First-principles data

When HCl* + O* → OH* + Cl* on Rh(111) is calculated with RPBE//rev-vdW-DF2 (remark: no saddle, as the path falls straight to the products), the proposed-path barrier height with the reactants adsorbed far apart as the zero of energy is 0.02 eV.